Computed values

## Ta₂LaN₄ (Cmcm), neutral V_Ta, pure-element reservoirs, 42-atom supercell
r²SCAN results
defect formation enthalpy ΔHf: 4.64 eV

## Ga₃Pt₄Sr₂As (C222)
r²SCAN results
lattice parameter a: 6.021 Å
length of lattice vector b: 6.651 Å
cell length c: 9.889 Å

## MnAg₂F₅ (C2/c)
r²SCAN results
maximum atom-resolved spin moment: 3.429 μB

## ZnInAsSe (R3m)
DFT-LDA results
remark: doubtful: the gap is so narrow that the bands may be crossed or inverted
calculated band gap Eg: 0.09 eV